Calculations on the reaction Ru(EtCp)(dmpd) → Ru(dmpd)* + EtCp* (Ru(EtCp)(dmpd) = (2,4-dimethylpentadienyl)(ethylcyclopentadienyl)ruthenium) at a full inhibitor layer of acetylacetone (enol) (bound by Hacac → C5H7O2* + ½ H2; 3.4 per nm²) on bare TiN(100) (1.78 nm² cell, gas at 10 Pa) with transition-state theory on optB88-vdW//r²SCAN+rVV10 (remark: not checked against measurements; a surface atom is drawn up, over an unknown barrier; from a constrained structure, not a true saddle; its electronic state is in doubt; the final products' energy is unknown; with estimated vibrations) yield a log10(net TOF / s⁻¹) at 150 °C, without competing reactions of -58.1, a log10(net TOF / s⁻¹) at 250 °C, without competing reactions of -47.2 and a log10(net TOF / s⁻¹) at 350 °C, without competing reactions of -39.8.
With transition-state theory on optB88-vdW//r²SCAN+rVV10, we obtain for the reaction Ru(tmm)(CO)3 → Ru(tmm)(CO)2* + CO* (Ru(tmm)(CO)3 = tricarbonyl(trimethylenemethane)ruthenium) at a full inhibitor layer of acetic acid (bound by AcOH → C2H3O2* + ½ H2; 7.4 per nm²), less one molecule per cell, on pristine W(110) (1.48 nm² surface unit cell, gas-phase pressure of 10 Pa) (remark: not checked against measurements; a lower path may exist; an unconfirmed saddle; the inhibitors move aside, over an unknown barrier; with estimated vibrations) a log10(net TOF / s⁻¹) at 150 °C, without competing reactions of -24.1, a log10(net TOF / s⁻¹) at 250 °C, without competing reactions of -20.1 and a log10(net TOF / s⁻¹) at 350 °C, without competing reactions of -17.4.
Calculations on the reaction MoOF4 → MoOF3* + F* at a full inhibitor layer of bis(dimethylamino)dimethylsilane (bound by SiMe2(NMe2)2 + H* → SiC4H12N* + C2H7N; 2.1 per nm²), less one molecule per cell, on amorphous SiO2 with 4.1 OH/nm² (1.45 nm² surface unit cell, gas-phase pressure of 10 Pa) with transition-state theory on HSE06-D3(BJ)//r²SCAN+rVV10 (remark: not checked against measurements; one patch of a glass that a learned potential made; the product can fall back, so it assumes a further step that takes 1 s; the reference layer relaxed to a lower form; the slab has a lower form; with estimated vibrations) yield a log10(net TOF / s⁻¹) at 250 °C, without competing reactions of -10.7, a log10(net TOF / s⁻¹) at 400 °C, without competing reactions of -8.5 and a log10(net TOF / s⁻¹) at 550 °C, without competing reactions of -8.2.
With transition-state theory on optB88-vdW//r²SCAN+rVV10, we obtain for the reaction [C6H5N]H* + MoCl5 → [C6H5N]MoCl4* + HCl at a full inhibitor layer of aniline (bound by aniline + OH* → C6H6N* + H2O; 3.6 per nm²) on native oxide of Co metal (wurtzite CoO(0001) model, 5.7 bridging OH groups per nm²) (1.40 nm² surface unit cell, gas-phase pressure of 10 Pa) (remark: not checked against measurements; from a constrained structure, not a true saddle; its electronic state is in doubt; the adsorbed precursor is ionized, so this holds only at about one per cell; the separated products may be too high; this method nearly closes the oxide's gap; with estimated vibrations) a log10(net TOF / s⁻¹) at 250 °C, without competing reactions of 2.9, a log10(net TOF / s⁻¹) at 400 °C, without competing reactions of 4.1 and a log10(net TOF / s⁻¹) at 550 °C, without competing reactions of 4.0.
With transition-state theory on HSE06-D3(BJ)//r²SCAN+rVV10, we obtain for the reaction O-H* + Ru(EtCp)2 → O-Ru(EtCp)* + EtCpH (Ru(EtCp)2 = bis(ethylcyclopentadienyl)ruthenium) at a full inhibitor layer of aniline (bound by aniline + OH* → C6H6N* + H2O; 4.5 per nm²), less one molecule per cell, on amorphous Al2O3 with 7.2 OH per nm² (1.11 nm² cell, gas at 10 Pa) (remark: not checked against measurements; a surface atom is drawn up, over an unknown barrier; crowded by its periodic images; from a constrained structure, not a true saddle; one patch of a glass that a learned potential made; the final products' energy is unknown; the slab has a lower form; with estimated vibrations) a log10(net TOF / s⁻¹) at 150 °C, without competing reactions of -53.8, a log10(net TOF / s⁻¹) at 250 °C, without competing reactions of -44.0 and a log10(net TOF / s⁻¹) at 350 °C, without competing reactions of -37.3.
Calculations on the reaction [C6H4N3]* + HfCp(NMe2)3 → NMe2* + [C6H4N3]Hf(C5H5)(NMe2)2 (HfCp(NMe2)3 = (cyclopentadienyl)tris(dimethylamido)hafnium) at a full inhibitor layer of benzotriazole (bound by benzotriazole + NH2* → C6H4N3* + NH3; 3.4 per nm²), less one molecule per cell, on amorphous Si3N4 with surface densities of 4.3 NH2 and 4.3 NH per nm² (1.16 nm² surface unit cell, gas-phase pressure of 10 Pa) with transition-state theory on rev-vdW-DF2//r²SCAN+rVV10 (remark: not checked against measurements; its edge-sharing tetrahedra may be unusually reactive; one patch of a glass that a learned potential made; the slab has a lower form; with estimated vibrations) yield a log10(net TOF / s⁻¹) at 150 °C, without competing reactions of -27.1, a log10(net TOF / s⁻¹) at 250 °C, without competing reactions of -23.1 and a log10(net TOF / s⁻¹) at 350 °C, without competing reactions of -20.4.
Calculations on the reaction SiMe3(NMe2) → C5H14NSi* + H* (by C-H scission; SiMe3(NMe2) = (dimethylamino)trimethylsilane) on bare Mo(110) (1.12 nm² cell, gas at 10 Pa) with transition-state theory on r²SCAN+rVV10 (remark: this method missed its lab check on sticking probabilities; assumes that the H is carried off) yield a log10(net TOF / s⁻¹) at 150 °C, without competing reactions of 4.4, a log10(net TOF / s⁻¹) at 250 °C, without competing reactions of 4.3, a log10(net TOF / s⁻¹) at 350 °C, without competing reactions of 4.3 and a log10(net TOF / s⁻¹) at 450 °C, without competing reactions of 4.1.
With transition-state theory on HSE06-D3(BJ)//r²SCAN+rVV10, we obtain for the reaction O-H* + Ru(tmm)(CO)3 → O-Ru(CO)3(tmm·H)* (Ru(tmm)(CO)3 = tricarbonyl(trimethylenemethane)ruthenium) at a full inhibitor layer of (dimethylamino)trimethylsilane (bound by SiMe3(NMe2) + H* → SiC3H9* + C2H7N; 2.7 per nm²) on amorphous MoO3 with 4.1 OH per nm² (a model of molybdenum's native oxide) (1.46 nm² cell, gas at 10 Pa) (remark: not checked against measurements; a higher saddle may lie on the way; a surface atom is drawn up, over an unknown barrier; an unconfirmed saddle; one patch of a glass that a learned potential made; the product can fall back, so it assumes a further step that takes 1 s; with estimated vibrations) a log10(net TOF / s⁻¹) at 150 °C, without competing reactions of -16.2, a log10(net TOF / s⁻¹) at 250 °C, without competing reactions of -15.6 and a log10(net TOF / s⁻¹) at 350 °C, without competing reactions of -15.2.